Task: estimate the DFT (PBE) result for ZrHfSr2O6 (C2/m).
Answer: heat of formation -3.4 eV atom⁻¹

Q: What does PET-OMat-S (machine-learned potential) give for Mn2YGeC (Cmcm)?
A: The heat of formation is -0.5 eV atom⁻¹.

Task: estimate the PW91 result for Si3GeSn2 (I-4m2) (remark: doubtful: it includes the strain energy of another functional's geometry).
Answer: heat of formation 0.2 eV atom⁻¹

Task: estimate the DFT (PBEsol) result for ZrHf3Si4Se4 (I4mm).
Answer: heat of formation -1.1 eV atom⁻¹

Task: estimate the DFT (PBEsol) result for MoTiC2 (R-3m).
Answer: heat of formation -0.5 eV atom⁻¹

Q: What does rSCAN give for Cd4TeSe2S (P-42m) (remark: doubtful: it includes the strain energy of another functional's geometry)?
A: The heat of formation is -0.7 eV atom⁻¹.

Task: estimate the DFT (PBE) result for CdZn2Mg3S3Se3 (Cm).
Answer: heat of formation -1.0 eV atom⁻¹

Q: What does optB88-vdW give for VHfS4 (P2/m) (remark: doubtful: it includes the strain energy of another functional's geometry)?
A: The heat of formation is -1.4 eV atom⁻¹.

Task: estimate the PET-OMAD-S (machine-learned potential) result for Sn2AsBr (Pmn2_1) (remark: doubtful: it includes the strain energy of another functional's geometry).
Answer: heat of formation -0.3 eV atom⁻¹

Task: estimate the r2SCAN meta-GGA result for PdPtGeSi (Pmc2_1) (remark: doubtful: it includes the strain energy of another functional's geometry).
Answer: heat of formation -0.5 eV atom⁻¹

Q: What does rSCAN give for Al2RbKGe2O8 (P3) (remark: doubtful: it includes the strain energy of another functional's geometry)?
A: The heat of formation is -2.4 eV atom⁻¹.

Task: estimate the DFT (PBEsol) result for In2Ga3P5 (R3m).
Answer: heat of formation -0.3 eV atom⁻¹

Q: What does WC give for SnSi2Ge3 (P3m1) (remark: doubtful: it includes the strain energy of another functional's geometry)?
A: The heat of formation is 0.1 eV atom⁻¹.

Task: estimate the PET-OMat-S (machine-learned potential) result for GeSb2SeTe3 (R3m) (remark: doubtful: it includes the strain energy of another functional's geometry).
Answer: heat of formation -0.2 eV atom⁻¹

Task: estimate the SevenNet-0+D3(BJ) (machine-learned potential) result for SnHf2S6 (C2/m).
Answer: heat of formation -1.3 eV atom⁻¹

Q: What does optB88-vdW give for ordered CdSe0.5Te0.5 (R3m) (remark: doubtful: it includes the strain energy of another functional's geometry)?
A: The heat of formation is -0.5 eV atom⁻¹.

Q: What does r2SCAN+D3(BJ) give for TiWS4 (Imma)?
A: The heat of formation is -1.1 eV atom⁻¹.

Q: What does DFT (PBEsol) give for MoHfN2 (P-6) (remark: doubtful: it includes the strain energy of another functional's geometry)?
A: The heat of formation is -1.2 eV atom⁻¹.

Q: What does PET-OMat-S (machine-learned potential) give for Mo3Nb2 (C2/m)?
A: The heat of formation is -0.1 eV atom⁻¹.

Q: What does DFT (PBE) give for BiAuAg4 (C2)?
A: The heat of formation is 0.0 eV atom⁻¹.

Task: estimate the r2SCAN meta-GGA result for LaNaTe2 (R-3m).
Answer: heat of formation -1.7 eV atom⁻¹

Task: estimate the r2SCAN+D3(BJ) result for ordered Zr0.25Ti0.75N (C2/m) (remark: doubtful: it includes the strain energy of another functional's geometry).
Answer: heat of formation -2.0 eV atom⁻¹

Task: estimate the r2SCAN meta-GGA result for Cd5ZnSe3Te3 (Cm).
Answer: heat of formation -0.6 eV atom⁻¹

Task: estimate the SevenNet-0 (machine-learned potential) result for hieratite (potassium hexafluorosilicate).
Answer: heat of formation -3.1 eV atom⁻¹
Measurements on K2SiF6 (Fm-3m) find a formation enthalpy of -2966 kJ/mol (cubic).

Task: estimate the DFT (PBEsol) result for Sn2Si4C5Ge (P3m1).
Answer: heat of formation 0.4 eV atom⁻¹

Task: estimate the r2SCAN meta-GGA result for MnNi (R-3m) (remark: doubtful).
Answer: heat of formation 0.4 eV atom⁻¹

Q: What does PBE+D3(BJ) give for a two-dimensional (2D) nanosheet of ordered SnS0.5Se1.5 (Cm) (1-layer)?
A: The heat of formation is -0.3 eV atom⁻¹.

Task: estimate the SevenNet-0 (machine-learned potential) result for a two-dimensional (2D) nanosheet of ordered FeSe0.5S0.5.
Answer: heat of formation -0.5 eV atom⁻¹

Q: What does AM05 give for LiNaN2O6 (R-3) (remark: doubtful: it includes the strain energy of another functional's geometry)?
A: The heat of formation is -1.0 eV atom⁻¹.

Task: estimate the DFT (PBE) result for SnAg3 (Pmmn).
Answer: heat of formation 0.0 eV atom⁻¹
In the lab, SnAg3 (Pmmn) shows a formation enthalpy of -16.8 kJ/mol, or -0.0435 eV/atom (298 K).

Task: estimate the DFT (PBEsol) result for ThCo2Si2 (I4/mmm).
Answer: heat of formation -0.9 eV atom⁻¹

Task: estimate the PET-OMat-S (machine-learned potential) result for Ti2Hf2CN3 (R-3m).
Answer: heat of formation -1.6 eV atom⁻¹